First-principles data

Gd2MgHfO6 (space group P21/c), partner: GaAs(110) | HSE06, with the interface's dipole by r²SCAN | barrier for electrons from GaAs(110) by HSE06, with the interface's dipole by r2SCAN: 2.46 eV | barrier for holes from GaAs(110) by HSE06, with the interface's dipole by r2SCAN: 2.52 eV